crystal  space group  functional  states at the Fermi level [per eV per atom]
CuInTe2  R3m  r2SCAN+rVV10  0.075